DFT results

According to r2SCAN ΔSCF, an added Y atom (bonded to 7 O at 2.14 to 2.48 Å; 2.9 Å into the monoclinic ZrO2(010) from the electrode's outer plane) at Y on Zr's site (2.9 Å into the monoclinic ZrO2(010) from the electrode's outer plane) in a stack of monoclinic ZrO2(010) between TiN(001) electrodes with 5.5 more O per nm² (remark: atoms' shifts narrowly missed their lab check; one small model of the interface; the oxide's binding energies are probably too high) has an Y 3d binding energy relative to gas-phase YF$_{3}$ (solid referenced to the Fermi level, gas to the vacuum level) of -8.76 eV.